Simulation summary

| crystal | symmetry | case | functional | remark | result |
|---|---|---|---|---|---|
| MoW2Nb | C2/m, monoclinic | C2/m order with 67% unlike pairs | revPBE | - | density of states within about 0.4 eV of the Fermi level 0.445 states/eV per atom |
| CoPdSi4 | R-3m, rhombohedral | at 16 GPa | PBEsol | - | density of states within about 0.4 eV of the Fermi level 0.191 states/eV per atom |
| SnGeGaSb3S8 | Pm, monoclinic | - | r2SCAN | - | density of states within about 0.4 eV of the Fermi level 0.177 states/eV per atom |
| Nb5ZrN6 | Cmmm, orthorhombic | - | WC | - | density of states within about 0.4 eV of the Fermi level 0.453 states/eV per atom |
| La2Ta2O9 | C2/m | - | LDA | doubtful | density of states within about 0.4 eV of the Fermi level 0.119 states/eV per atom |
| In3Ag2Au3Pd4 | P-3m1, trigonal | at 12 GPa | SCAN | - | density of states within about 0.4 eV of the Fermi level 0.305 states/eV per atom |
| NbMo2VS8 | P-6m2 | - | vdW-DF-cx | - | density of states within about 0.4 eV of the Fermi level 0.326 states/eV per atom; spin polarisation near the Fermi level -13.24 %; largest spin moment on one atom 0.817 μB |
| W2Ta2S5Se3 | Cm, monoclinic | +1.5% biaxial strain in the (100) plane | PBE+D3(BJ) | - | density of states within about 0.4 eV of the Fermi level 0.398 states/eV per atom; energy relative to the unstrained cell 6.159 meV/atom; mean in-plane stress, positive in tension 3.583 GPa |
| Ta2As3 | Pnma, orthorhombic | - | PBEsol | - | density of states within about 0.4 eV of the Fermi level 0.481 states/eV per atom |
| antiperovskite Mn3GaC | Pm-3m | no spin | PBEsol | - | density of states within about 0.4 eV of the Fermi level 1.536 states/eV per atom; energy relative to the ferromagnetic start 135.4 meV per Mn atom |
| Pb4PtRh | Cmme, orthorhombic | +2% uniaxial strain along [100], other dimensions held | PBE | doubtful | density of states within about 0.4 eV of the Fermi level 0.540 states/eV per atom |
| TaSiC2 | P3m1 | - | PBE | - | density of states within about 0.4 eV of the Fermi level 0.355 states/eV per atom |
| HfTaMoC3 | C2/c | +2% uniaxial strain along [010] | PBE | - | density of states within about 0.4 eV of the Fermi level 0.407 states/eV per atom; energy relative to the unstrained cell 5.973 meV/atom; uniaxial stress, positive in tension 8.198 GPa |
| Sn3TaSe8 | P2/m, monoclinic | -0.5% biaxial strain in the (010) plane | r²SCAN+D3(BJ) | - | density of states within about 0.4 eV of the Fermi level 0.180 states/eV per atom; energy relative to the unstrained cell 0.373 meV/atom; mean in-plane stress, positive in tension -0.415 GPa |
| Ta2WMoSe8 | P3m1 | - | LDA | - | density of states within about 0.4 eV of the Fermi level 0.358 states/eV per atom |
| CrTi6C4Al | P-6m2, hexagonal | +1% biaxial strain in the (0001) plane, other dimensions held | PBEsol | - | density of states within about 0.4 eV of the Fermi level 0.462 states/eV per atom; spin polarisation near the Fermi level 3.91 %; largest spin moment on one atom 2.627 μB |
| Ni3Co2Si10 | Immm, orthorhombic | +0.8% uniaxial strain along [010] | PBEsol | - | density of states within about 0.4 eV of the Fermi level 0.170 states/eV per atom; energy relative to the unstrained cell 0.436 meV/atom; uniaxial stress, positive in tension 1.274 GPa |
| Ni3Pt4Fe3Mn2 | Amm2, orthorhombic | +3% uniaxial strain along [001] | PBE | - | density of states within about 0.4 eV of the Fermi level 1.017 states/eV per atom; spin polarisation near the Fermi level -32.11 %; largest spin moment on one atom 3.388 μB; energy relative to the unstrained cell 6.680 meV/atom; uniaxial stress, positive in tension 5.033 GPa |
| rhombohedral antimony | - | - | PBEsol | doubtful | density of states within about 0.4 eV of the Fermi level 0.167 states/eV per atom |
| Sb3Te4 | P6_3/m, hexagonal | - | r2SCAN | doubtful | density of states within about 0.4 eV of the Fermi level 0.419 states/eV per atom |
| hexagonal Laves phase zirconium dialuminide | - | at 4.5 GPa | LDA (VWN) | - | density of states within about 0.4 eV of the Fermi level 0.370 states/eV per atom |
| Co6ZrSiGe5 | P6mm | +1.5% biaxial strain in the (0001) plane | LDA | doubtful: the average over energy may be far from the value at the Fermi level itself, and can even change the other way | density of states within about 0.4 eV of the Fermi level 0.728 states/eV per atom |
| ordered PtS0.5Se1.5 | Pm, monoclinic | - | LDA | doubtful | density of states within about 0.4 eV of the Fermi level 0.234 states/eV per atom |
| SnMn3P | R-3m, rhombohedral | - | PBEsol | - | density of states within about 0.4 eV of the Fermi level 0.580 states/eV per atom; largest spin moment on one atom 3.039 μB |